According to r²SCAN with spin-orbit coupling, BiTeI (#156) has a r²SCAN-calculated overall uniaxial share of spin polarisation at the conduction band edge of 50 % and a r2SCAN VBM valley splitting of 0.000 meV.